Simulation summary

ZnGaInO4 (space group P2/m), substitutional vanadium impurity at the Ga site, Ga and Zn ordered in rows, charge +1, spin 1/2, about Cs symmetry, nucleus: Zn with 4 O at 1.96 to 2.02 Å, 3.25 Å from the atom with the most spin, mean of 2 alike
functional: DD-PBE0 on HSE06 geometries
quadrupole coupling constant of ⁶⁷Zn: -7.57 MHz
Voronoi spin population of the atom: 0.002 electrons

wurtzite ZnO (space group P6_3mc), Ni_Zn defect, charge +1, spin 3/2, about C3v symmetry, nucleus: Zn with 4 O at 1.95 to 2.03 Å, 3.25 Å from the atom with the most spin, mean of 6 alike
functional: PBEsol on HSE06 geometries
quadrupole coupling constant of ⁶⁷Zn: 11.0 MHz
Voronoi spin population of the atom: 0.010 electrons